Computed values

compound & space group & system & functional & result \\
\hline
zinc metagermanate (ZnGeO3) & Ibam & lattice fixed to that of ZnSiO3 & DFT (PBE) & mean nearest-neighbour (NN) spacing 1.798 Å; ⟨dNN⟩ (Ge site, 4-fold coordination) 1.757 Å \\
FePtPdNi & R3m & -2% biaxial strain in the (10-10) plane & DFT (PBEsol) & net magnetic moment μ 1.0 μB per atom \\